Computed values

[GGA-PBEsol] Ba2ThS6 [P42/nmc], (100) facet, 5.5 Å thick: EA = 2.93 eV
[vdW-DF3-opt1] MgSeO4 [I-4], (100) facet, 5.4 Å thick: EA = 4.61 eV
[GGA-PBEsol] AgCd2GaS4 [I-42m], (100) facet, 14.4 Å thick: EA = 5.14 eV
[r²SCAN+D3(BJ)-ATM] K6O2Se [P-31m], (11-20) facet, 3.4 Å thick: EA = 1.21 eV
[GGA-PBEsol] Sr2AuSb [Fm-3m], (110) facet, 8.2 Å thick: EA = 3.06 eV
[r²SCAN+D3(BJ)-ATM] YHOS [P21/m], (010) surface, 5.8 Å film: EA = 1.98 eV
[HISS] ordered GaTe0.5Se0.5, neutral Ga(Te) center in a sheet, 32-atom supercell (remark: doubtful): EA = 4.73 eV
[GGA-PBEsol] ordered Mg0.5Hg0.5S, (010) film, ~9 Å thick, indexed on the ordered crystal's axes, outermost Hg replaced by Cd: EA = 4.51 eV